{"formula": "AlB2-type ZrB2", "sg": "P6/mmm, no. 191", "xc": "SCAN", "near-Fermi-level density of states (DOS, window half-width ≈ 0.4 eV) [states/eV per atom]": 0.100}
{"formula": "CdSc2In", "sg": "C2/m", "xc": "DFT-PBEsol", "near-Fermi-level density of states (DOS, window half-width ≈ 0.4 eV) [states/eV per atom]": 0.784, "highest zone-center phonon frequency of the computed cell [cm-1]": 242.6}
{"formula": "BaNiRuGe2", "sg": "F222", "xc": "HSEsol", "near-Fermi-level density of states (DOS, window half-width ≈ 0.4 eV) [states/eV per atom]": 0.242}
{"formula": "NbCr2", "sg": "I41/amd", "xc": "HSE12s", "remark": "doubtful: this method may have relaxed the cell to another structure than the given one", "near-Fermi-level density of states (DOS, window half-width ≈ 0.4 eV) [states/eV per atom]": 0.659, "highest zone-center phonon frequency of the computed cell [cm-1]": 408.5}
{"formula": "TaRh2Al3", "sg": "P4/mmm", "xc": "DFT-PBEsol", "near-Fermi-level density of states (DOS, window half-width ≈ 0.4 eV) [states/eV per atom]": 0.354, "highest zone-center phonon frequency of the computed cell [cm-1]": 398.7}
{"formula": "Al2P", "sg": "C2/m", "xc": "DFT-PBEsol", "near-Fermi-level density of states (DOS, window half-width ≈ 0.4 eV) [states/eV per atom]": 0.390}
{"formula": "CuO", "sg": "Pnma, no. 62", "xc": "HSE06+D3(BJ)", "near-Fermi-level density of states (DOS, window half-width ≈ 0.4 eV) [states/eV per atom]": 0.374, "highest zone-center phonon frequency of the computed cell [cm-1]": 587.8}
{"formula": "KBaSrLa3Ca6", "sg": "I4mm, no. 107", "xc": "DFT-r2SCAN", "near-Fermi-level density of states (DOS, window half-width ≈ 0.4 eV) [states/eV per atom]": 1.351, "highest zone-center phonon frequency of the computed cell [cm-1]": 155.3, "formation energy referenced to the I4mm phases of Ba2SrLa3Ca6 and K2SrLa3Ca6 [meV atom⁻¹]": 13.00}
{"formula": "Ni2PdS4", "sg": "Cmmm, no. 65", "xc": "DFT-r2SCAN", "near-Fermi-level density of states (DOS, window half-width ≈ 0.4 eV) [states/eV per atom]": 0.529, "highest zone-center phonon frequency of the computed cell [cm-1]": 332.2}
{"formula": "Hf2VPd2", "sg": "I4/mmm, no. 139", "xc": "PBEsol+SOC", "remark": "doubtful: the run may have ended in a false, metastable or unconverged electronic or spin state", "near-Fermi-level density of states (DOS, window half-width ≈ 0.4 eV) [states/eV per atom]": 1.232, "highest spin moment of any atom [Bohr magnetons]": 0.001}
{"formula": "Zr3Ge3Ta2C2", "sg": "Fmmm, no. 69", "xc": "OFR2", "near-Fermi-level density of states (DOS, window half-width ≈ 0.4 eV) [states/eV per atom]": 0.730}
{"formula": "FeMn2CoAl2", "sg": "I4/mmm, no. 139", "xc": "MS-PBEl", "near-Fermi-level density of states (DOS, window half-width ≈ 0.4 eV) [states/eV per atom]": 0.668, "spin polarization P close to the Fermi level [%]": -45.62, "highest spin moment of any atom [Bohr magnetons]": 3.310}
{"formula": "Pd3In", "sg": "R-3m", "xc": "DFT-HSE06", "near-Fermi-level density of states (DOS, window half-width ≈ 0.4 eV) [states/eV per atom]": 0.542, "highest zone-center phonon frequency of the computed cell [cm-1]": 192.4}
{"formula": "Ta2Au3", "sg": "Fmmm, no. 69", "xc": "DFT-r2SCAN", "near-Fermi-level density of states (DOS, window half-width ≈ 0.4 eV) [states/eV per atom]": 0.609, "highest zone-center phonon frequency of the computed cell [cm-1]": 163.7}
{"formula": "La2Co4B2SiGe", "sg": "Amm2, no. 38", "xc": "rev-vdW-DF2", "near-Fermi-level density of states (DOS, window half-width ≈ 0.4 eV) [states/eV per atom]": 0.599}
{"formula": "Sc6In3P2N", "sg": "C2/m, no. 12", "xc": "SOGGA11", "near-Fermi-level density of states (DOS, window half-width ≈ 0.4 eV) [states/eV per atom]": 0.541, "formation energy referenced to the R-3m phases of Sc2InN and Sc2InP [meV atom⁻¹]": 46.03}
{"formula": "Ir5Ni", "sg": "P4/mmm, no. 123", "xc": "r²SCAN+rVV10", "near-Fermi-level density of states (DOS, window half-width ≈ 0.4 eV) [states/eV per atom]": 0.987}
{"formula": "LaCdSi", "sg": "Cmcm, no. 63", "xc": "DFT-HSE06", "near-Fermi-level density of states (DOS, window half-width ≈ 0.4 eV) [states/eV per atom]": 0.535}
{"formula": "HfMoGe", "sg": "Pnma, no. 62", "case": "[010] axis strained uniaxially by +1.5%", "xc": "DFT-PBEsol", "near-Fermi-level density of states (DOS, window half-width ≈ 0.4 eV) [states/eV per atom]": 0.461, "E(ε) − E(0) [meV atom⁻¹]": 1.613, "σ (uniaxial, tension positive) [GPa]": 2.065}
{"formula": "NbSn3S7Se", "sg": "P3m1, no. 156", "xc": "r²SCAN+rVV10", "near-Fermi-level density of states (DOS, window half-width ≈ 0.4 eV) [states/eV per atom]": 0.192}
{"formula": "TiVB4", "sg": "P6/mmm, no. 191", "case": "(1,1) superlattice", "xc": "DFT (LDA)", "near-Fermi-level density of states (DOS, window half-width ≈ 0.4 eV) [states/eV per atom]": 0.322}
{"formula": "TiAu2", "sg": "P2/m, no. 10", "xc": "DFT-PBEsol", "near-Fermi-level density of states (DOS, window half-width ≈ 0.4 eV) [states/eV per atom]": 0.995, "spin polarization P close to the Fermi level [%]": 19.47, "highest zone-center phonon frequency of the computed cell [cm-1]": 226.4, "highest spin moment of any atom [Bohr magnetons]": 0.884}
{"formula": "MgZr3", "sg": "Fmmm, no. 69", "xc": "DFT-PBEsol", "near-Fermi-level density of states (DOS, window half-width ≈ 0.4 eV) [states/eV per atom]": 0.962}
{"formula": "Mg6NiPtPd4", "sg": "I4/mmm, no. 139", "case": "[001] axis strained uniaxially by -1.6%", "xc": "r²SCAN+SOC", "near-Fermi-level density of states (DOS, window half-width ≈ 0.4 eV) [states/eV per atom]": 0.308}
{"formula": "ScIn2Te2S2", "sg": "Cm, no. 8", "xc": "DFT-PBEsol", "near-Fermi-level density of states (DOS, window half-width ≈ 0.4 eV) [states/eV per atom]": 0.350, "highest zone-center phonon frequency of the computed cell [cm-1]": 264.8, "formation energy referenced to the C2/m phases of Sc3Te2S2 and In3Te2S2 [meV atom⁻¹]": 48.18}
{"formula": "Ti2Mo2Se5Te3", "sg": "P3m1, no. 156", "case": "(0001) in-plane biaxial strain of +2%", "xc": "r²SCAN+rVV10", "near-Fermi-level density of states (DOS, window half-width ≈ 0.4 eV) [states/eV per atom]": 0.311, "E(ε) − E(0) [meV atom⁻¹]": 9.006, "average in-plane normal stress (+ tensile, − compressive) [GPa]": 3.098}
{"formula": "Ga5AlPN5", "sg": "P3m1", "xc": "r²SCAN+SOC", "near-Fermi-level density of states (DOS, window half-width ≈ 0.4 eV) [states/eV per atom]": 0.039}
{"formula": "Zr6CN5", "sg": "P-3m1, no. 164", "xc": "mBEEF", "near-Fermi-level density of states (DOS, window half-width ≈ 0.4 eV) [states/eV per atom]": 0.295}
{"formula": "Cd5AuAg2", "sg": "Immm", "xc": "DFT-PBEsol", "near-Fermi-level density of states (DOS, window half-width ≈ 0.4 eV) [states/eV per atom]": 0.256, "arithmetic mean of the Voigt and Reuss shear moduli [GPa]": 25.36, "VRH Young's modulus [GPa]": 69.76, "highest zone-center phonon frequency of the computed cell [cm-1]": 166.4, "Poisson's ratio (Voigt–Reuss–Hill average)": 0.375, "longitudinal wave velocity of the polycrystalline aggregate [km/s]": 3.416}
{"formula": "Fe6InPb5", "sg": "Imm2, no. 44", "xc": "HISS", "near-Fermi-level density of states (DOS, window half-width ≈ 0.4 eV) [states/eV per atom]": 0.283, "spin polarization P close to the Fermi level [%]": 9.00, "highest spin moment of any atom [Bohr magnetons]": 3.082}
{"formula": "W4V2CN5", "sg": "P3m1, no. 156", "xc": "mBEEF", "near-Fermi-level density of states (DOS, window half-width ≈ 0.4 eV) [states/eV per atom]": 0.536}
{"formula": "Cr4PtGaS8", "sg": "F-43m, no. 216", "xc": "HSE12s", "remark": "doubtful: the run may have ended in a false, metastable or unconverged electronic or spin state", "near-Fermi-level density of states (DOS, window half-width ≈ 0.4 eV) [states/eV per atom]": 0.196, "spin polarization P close to the Fermi level [%]": -79.27}